Crystal & Symmetry & Case & Functional & Remark & Result \\
\hline
alpha-quartz silica & P3$_2$21, #154 & B–Ge defect pair (BSi–GeSi), charge +1, spin 1, about C1 symmetry, nucleus: O with 1 B at 1.43 Å and 1 Ge at 1.79 Å, 2.49 Å from the atom with the most spin & HSE06 & HSE06, which gave the structure, may spread the hole too far & ¹⁷O isotropic hyperfine coupling constant -29.5 MHz; ¹⁷O dipolar hyperfine coupling T (A∥ = a$_{iso}$ + 2T) -33.9 MHz; ¹⁷O C$_Q$ 7.08 MHz; asymmetry parameter η 0.77; net spin within the atom's Voronoi cell 0.432 electrons; integrated s spin density inside the atomic PAW sphere 0.011 electrons \\
monoclinic HfO2 & P21/c & C on O's site, charge +1, spin 1/2, on the O site with 3 Hf at a mean 2.08 Å, about C1 symmetry, nucleus: O with 3 Hf at 2.04 to 2.10 Å, 2.76 Å from the atom with the most spin & DD-PBE0 on HSE06 geometries & - & ¹⁷O isotropic hyperfine coupling constant -11.1 MHz; ¹⁷O dipolar hyperfine coupling T (A∥ = a$_{iso}$ + 2T) -4.44 MHz; net spin within the atom's Voronoi cell 0.028 electrons \\
α-alumina & R$\bar{3}$c, #167 & Mg–vacancy defect pair (MgAl–VO), charge 0, spin 1/2, about C1 symmetry, nucleus: O with 4 Al at 1.88 to 1.96 Å, 4.2 Å from the atom with the most spin & r2SCAN on HSE06 geometries & in a test radical the isotropic part was over 25% off the all-electron value & ¹⁷O isotropic hyperfine coupling constant -30.4 MHz; ¹⁷O dipolar hyperfine coupling T (A∥ = a$_{iso}$ + 2T) -5.33 MHz \\